DFT results

With HSE12s, we obtain for the (110) surface plane of caesium peroxide (CsO) (Cmce) (15.9 Å slab) a calculated E$_g$ (direct) of 2.071 eV.

With HSE06 hybrid DFT, we obtain for a (100)-oriented film of potassium cuprate(III) (KCuO$_2$) (roughly 9 Å in thickness, outermost K sites occupied by Rb) a calculated E$_g$ (direct) of 2.951 eV.

With HSE06@PBE, we obtain for ordered Hg$_{0.5}$Mg$_{0.5}$Te (R3m) a calculated E$_g$ (direct) of 0.948 eV.

With rVV10, we obtain for a free-standing 2D crystal of ordered InTe$_{0.5}$Se$_{0.5}$ (Cm) (1L nanosheet) a calculated E$_g$ (direct) of 1.591 eV.

Calculations on the (11$\bar{2}$0) surface plane of BiCdCl$_6$K (P312) (13.8 Å slab) with HSE06 hybrid DFT yield a calculated E$_g$ (direct) of 4.706 eV.

Calculations on the (10$\bar{1}$0) surface plane of As$_2$LaLi$_3$ (P$\bar{3}$m1) (11.2 Å slab) with HSE12s yield a calculated E$_g$ (direct) of 0.917 eV.

Calculations on a free-standing 2D crystal of CoS$_3$Sb (C2/m) (1L nanosheet) with HSE06 hybrid DFT (remark: doubtful: the gap is so narrow that the bands may be crossed or inverted) yield a calculated E$_g$ (direct) of 0.144 eV.

With DFT-LDA, we obtain for a sheet of Sn2S3Se (Cm) (2 layers) a calculated E$_g$ (direct) of 0.970 eV.